DFT results

At the transition-state theory on RPBE//r2SCAN+rVV10 level, the reaction H2(g) + Cl* → H* + HCl(g) (exchange with a surface group; the two bonds swap partners) at a surface Si atom on Cl-covered Si(001)-2×1 (2.36 nm² cell) (remark: not checked against measurements) shows a log rate (base 10, s⁻¹ per free site) with the gas at 1 Torr as the initial state, at 400 °C of -13.5, a log rate (base 10, s⁻¹ per free site) with the gas at 1 Torr as the initial state, at 600 °C of -9.4, a log rate (base 10, s⁻¹ per free site) with the gas at 1 Torr as the initial state, at 800 °C of -6.9 and a log rate (base 10, s⁻¹ per free site) with the gas at 1 Torr as the initial state, at 1000 °C of -5.1.
At the transition-state theory on ωB97M-V//r2SCAN+rVV10 with a CCSD(T) cluster correction level, the etch step (*O)2Si(OH)2 + H2O(g) → (*O)Si(OH)3 + *OH (H2O breaking the Si-O back bond) on amorphous SiO2 with a surface OH concentration of 4.1 × 10¹⁴ cm⁻² (initial Si site coordination: 4 O at 1.60/1.63/1.64/1.64 Å, A_cell = 1.45 nm²) (remark: r2SCAN+rVV10 missed its lab check on barriers; a higher saddle may lie on the way; one patch of a glass that a learned potential made; one site of one small amorphous model; the surface is metastable, as it has a lower form) shows a lg(r/s⁻¹) per free surface site at 25 °C, starting from the gas at a pressure of 1 Torr of -12.8, a lg(r/s⁻¹) per free surface site at 250 °C, starting from the gas at a pressure of 1 Torr of -6.5, a lg(r/s⁻¹) per free surface site at 600 °C, starting from the gas at a pressure of 1 Torr of -3.1, a log10 k_ads→TS (s⁻¹) at 25 °C, adsorbed state as reactant of -11.0, a log10 k_ads→TS (s⁻¹) at 250 °C, adsorbed state as reactant of -1.2 and a log10 k_ads→TS (s⁻¹) at 600 °C, adsorbed state as reactant of 4.0.